Computed values

Task: estimate the anisotropic Eliashberg theory in PBEsol result for tetragonal Au$_{2}$BaGe$_{2}$ (space group I4/mmm, No. 139).
Answer: superconducting temperature by anisotropic Eliashberg theory 1.9 K